First-principles data

We ran HSE06-D3(BJ)//r2SCAN+rVV10 with a CCSD(T) cluster correction on the reaction O-VCl3* + H2O + H2O → O-VCl2(OH)* + HCl + H2O (co-reactant's ligand exchange; following O-H* + VCl4 → O-VCl3* + HCl; the grafted V is bonded to one O and one OH of the surface) on hydroxylated α-cristobalite SiO2(101) with 4.9 single silanols per nm² (1.63 nm² cell) (remark: not checked against measurements) and found that its co-adsorption energy of both molecules before reaction, negative if bound is -1.52 eV, its reaction energy from separated reactants to separated products is -0.01 eV, its E_rxn with the gaseous product still adsorbed, relative to the separated reactants is -0.58 eV and its combined desorption energy of both gas-phase products is 0.56 eV.